DFT results

| Crystal | System | Functional | Binding energy of the Ru 3d5/2 photoemission line (zero at the Fermi level, calibrated using one measured line) [eV] | Ru 3d5/2 core-level shift with respect to the substrate line [eV] | Initial-state term of ΔEB(Ru 3d5/2) relative to the substrate line [eV] | ΔBE_final(Ru 3d5/2) vs. substrate peak [eV] |
|---|---|---|---|---|---|---|
| Ru(0001), with a quarter layer of O in hcp hollows (2×2) | surface Ru atom (bonded to 12 Ru; 3.2 Å below the surface's top heavy atom; one of 16 alike) | r2SCAN ΔSCF on r2SCAN+rVV10 geometries | 280.20 | 0.20 | 0.21 | -0.01 |